Calculated properties

1. V$_{2}$MnCoBi$_{2}$ [R3m]: DFT-PBE formation energy from the elements 0.2 eV per atom
2. ordered CoNiGe$_{0.75}$Si$_{1.25}$ [Pm]: DFT-PBE (remark: doubtful: it includes the strain energy of another functional's geometry) formation energy from the elements -0.4 eV per atom
3. GeCd$_{3}$Zn$_{2}$O$_{6}$ [P3m1]: DFT (LDA) (remark: doubtful: it includes the strain energy of another functional's geometry) formation energy from the elements -1.2 eV per atom
4. IrCuAl$_{2}$ [P4/mmm]: DFT-PBE formation energy from the elements -0.6 eV per atom